Q: What does DFT (r2SCAN) give for Ge1 Rh3 Zr4 (space group Pm, #6) (remark: metallic, and in good metals electrons carry most of the heat)?
A: The bulk modulus divided by modulus of rigidity is 3.59, the longitudinal elastic wave velocity (vl) is 5.02 km/s, the shear wave velocity is 2.26 km/s, the mean sound velocity vm is 2.55 km/s, the TD is 287 K and the κL,min is 0.76 W/m·K.

Q: What does DFT (r2SCAN) give for Pd1 Rh1 Sn2 Sr1 (space group P4/nmm, #129)?
A: The absorptive part of the interband relative permittivity at 0.5 eV is 25, the absorptive part of the interband relative permittivity at 0.75 eV is 46, the absorptive part of the interband relative permittivity at 1 eV is 38, the absorptive part of the interband relative permittivity at 1.25 eV is 34, the absorptive part of the interband relative permittivity at 1.5 eV is 24 and the absorptive part of the interband relative permittivity at 2 eV is 14.